Calculated properties

According to r²SCAN+rVV10, Ag2GeHgSTe3 (Cm, No. 8) has an average net Bader charge per Ag atom of 0.22 e, an average net Bader charge per Hg atom of 0.23 e, an average net Bader charge per Ge atom of 0.71 e, an average net Bader charge per Te atom of -0.21 e and an average net Bader charge per S atom of -0.75 e.
According to DFT-r2SCAN, Al2B2Fe2Pd (Cmmm, No. 65) has a bulk modulus B of 200 GPa.
At the DFT-r2SCAN level, In12La3Ti (P4/mmm, No. 123) shows a total magnetic moment per atom of 0.00 μ_B/atom.
At the r²SCAN+rVV10 level, Ba2NNiSb (P4/mmm, No. 123) shows a DOS(E_F) (with SOC) of 0.33 per eV per atom.
At the DFT-r2SCAN level, HfSc2Zn2 (Cmcm, No. 63) shows an absorptive part ε_2 of the interband dielectric function averaged from 800 to 2500 nm of 27.
At the DFT-r2SCAN level, Ho2Ni2Al (Immm) shows a (ρλ)_max (worst transport axis) of 26.2 ×10⁻¹⁶ Ω m².
According to DFT-HSE06, Li3P2Ra (C2/m, No. 12) has a computed electronic band gap of 1.06 eV.
At the DFT-r2SCAN level, Al9CaY2 (R-3m, No. 166) shows an Y 4d orbital occupancy per atom of 2.3, a centroid of the occupied Y 4d PDOS (E_F = 0) of -2.08 eV, an Al 3p orbital occupancy per atom of 2.3 and a centroid of the occupied Al 3p PDOS (E_F = 0) of -3.66 eV.
According to DFT-r2SCAN, InO4Ta (Cmmm, No. 65) has an E above hull of 52 meV/atom, an E_coh of 6.20 eV/atom, a theoretical density of 8.06 g/cc and a SOC-corrected formation energy of -2.576 eV/atom.
According to DFT-r2SCAN, Sr2MgAg3 (Cm) has an unscreened Drude plasma energy of 4.52 eV, a minimum unscreened ħω_p over polarizations of 3.91 eV, an energy of the lowest-lying plasmon of 8.00 eV, a −ε′/ε″ (633 nm) of 0.97, a solar-weighted absorptance of an optically thick sample of 29 % and a fraction of daylight transmitted by a 10-nm-thick film of 38 %.
At the r²SCAN+rVV10 level, C10H10N4O3 (C2) shows a conduction-band density-of-states effective mass of 9.9 m₀, an effective density of states in the conduction band at 300 K of 7.8e+20 per cm³, a ΔE to next CB of 0.01 eV, an effective mass of a hole (m*_h) of 3.4 m₀, a hole DOS effective mass of 2.8 m₀ and a valence-band effective DOS at 300 K of 1.2e+20 per cm³.
According to DFT-r2SCAN, AmO6RuSr2 (P2_1/c, No. 14) has an O 2p orbital occupancy per atom of 4.9 and a centroid of the occupied O 2p PDOS (E_F = 0) of -3.88 eV.
According to r²SCAN+U, BaCsNpO4 (I4mm, No. 107) has a shortest Np–O distance of 2.00 Å, a shortest Ba–O distance of 2.81 Å and a shortest Cs–O distance of 2.81 Å.
At the DFT-r2SCAN level, CuVZr (Amm2, No. 38) shows an average net Bader charge per Zr atom of 1.12 e, an average net Bader charge per V atom of -0.10 e and an average net Bader charge per Cu atom of -1.02 e.
At the r²SCAN+rVV10 shifted to the HSE06 gap level, C22H22N4 (P-1) shows a principal refractive index at 589 nm (21° from b) of 1.63, an index of refraction at 589 nm along a principal axis tilted 20° from a of 1.86 and a n(589 nm) at 40° from c of 2.03.
At the DFT-r2SCAN level, FeTa3Zr2 (P6_3/mmc, No. 194) shows an abs. cross section per particle volume (small sphere in water, 400–700 nm) of 13 μm²/μm³ and an abs. cross section per particle volume (small sphere in water, 700–1350 nm) of 3.6 μm²/μm³.
At the DFT-r2SCAN level, C3Hf4Sb3Ti2 (C2/c, No. 15) shows a Hf 5d orbital occupancy per atom of 3.1, a Ti 3d orbital occupancy per atom of 2.8, a centroid of the occupied Ti 3d PDOS (E_F = 0) of -2.44 eV, a C 2p orbital occupancy per atom of 3.4, a centroid of the occupied C 2p PDOS (E_F = 0) of -3.71 eV and a Sb 5s orbital occupancy per atom of 1.6.
According to DFT-r2SCAN, Cu3Ta4 (P6/mmm, No. 191) has an interband ε_2 at 0.5 eV of 133, an interband ε_2 at 0.75 eV of 89, an interband ε_2 at 1 eV of 55, an interband ε_2 at 1.25 eV of 31, an interband ε_2 at 1.5 eV of 24 and an interband ε_2 at 2 eV of 17.
At the r²SCAN+rVV10 level, AgGa5Se8 (P-42m, No. 111) shows a single-crystal elastic constant C11 of 68.4 GPa, a single-crystal elastic constant C12 of 45.0 GPa, a single-crystal elastic constant C13 of 28.4 GPa, a single-crystal elastic constant C33 of 52.6 GPa, a single-crystal elastic constant C44 of 19.6 GPa and a single-crystal elastic constant C66 of 42.8 GPa.
According to DFT-r2SCAN, AgCa8Pd2 (Cm, No. 8) (remark: elastically unstable) has a single-crystal elastic constant C46 of 3.9 GPa.
According to DFT-r2SCAN, ClLi10N3 (P-6m2, No. 187) has a theoretical density of 1.38 g/cc.
According to DFT-r2SCAN, Ag2Au3Sr3 (Cmcm, No. 63) has an interband ε_2 at 3 eV of 4.9 and an interband ε_2 at 5 eV of 4.5.
At the DFT-r2SCAN level, Co3Ga (Pmmn, No. 59) shows a principal EFG component V_zz at the Ga site of -0.30 ×10²¹ V/m², a η_Q(Ga) of 0.75, a magnitude of the Ga quadrupole coupling constant of 1.24 MHz and a Ga NQR frequency ν_NQR (highest line) of 0.674 MHz.
According to DFT-r2SCAN, YPtAs (P63/mmc) has an As 4p orbital occupancy per atom of 3.8 and a centroid of the occupied As 4p PDOS (E_F = 0) of -3.97 eV.
According to DFT-r2SCAN, MoMn2P12 (C2/c) has a magnitude of the Mn quadrupole coupling constant of 42.4 MHz and a Mn NQR frequency ν_NQR (highest line) of 11.5 MHz.
At the DFT-r2SCAN level, Cu2PtSr (Pmmn, No. 59) shows a Sr 4d partial density of states at the Fermi level per eV per Sr atom of 0.29, a Pt 5d partial density of states at the Fermi level per eV per Pt atom of 0.18 and a Cu 3d partial density of states at the Fermi level per eV per Cu atom of 0.091.
According to DFT-r2SCAN, Ni2PRh4Sc2 (I4/mmm, No. 139) has a P 3p orbital occupancy per atom of 3.4 and a centroid of the occupied P 3p PDOS (E_F = 0) of -5.89 eV.
At the DFT-r2SCAN level, AgIrO3 (P-1, No. 2) shows an ω_p of 0.75 eV, a Fermi-surface rms average of v_F of 1.08 ×10⁵ m/s, a ρλ of 107 ×10⁻¹⁶ Ω m², a minimum plasma frequency of 0.40 eV, a maximum plasma energy ħω_p of 1.08 eV and a ρ × λ (best axis) of 52.5 ×10⁻¹⁶ Ω m².
At the DFT-r2SCAN level, Cu4Ge2Y3 (P-62m, No. 189) shows an interband ε_2 at 3 eV of 13 and an interband ε_2 at 5 eV of 7.3.
At the r²SCAN+rVV10 level, Bi2OSe2 (P4/nmm, No. 129) shows a principal EFG component V_zz at the O site of -1.92 ×10²¹ V/m², a η_Q(O) of 0.00, a magnitude of the O quadrupole coupling constant of 1.19 MHz and an O NQR frequency ν_NQR (highest line) of 0.357 MHz.
At the r²SCAN+U shifted to the HSE06 gap level, B6BiFeO18Sr6 (R-3, No. 148) shows an ordinary refractive index at 589 nm of 1.83 and an index of refraction along c at a wavelength of 589 nm of 1.87.
According to GW (G0W0@r²SCAN), C4Mg3O12Sn (R32, No. 155) has a computed electronic band gap of 6.60 eV.